Calculated properties

Calculations on rutile-phase TiO2 in which, per 12 formula units, Sb occupies 4 of the Ti sites and 1 Ti site is left empty (stress-free Pmm2 phase, lowest-energy configuration sampled) with r2SCAN+rVV10 (remark: not checked against measurements; the rutile cell can't hold a distortion that may lower it) yield a mean bond length of Ti of 1.946 Å, a shortest bond of Ti of 1.805 Å, an effective coordination number of Ti of 5.6, a largest displacement of Ti from its ideal site of 0.18 Å, a mean bond length of Sb of 1.975 Å and a shortest bond of Sb of 1.896 Å.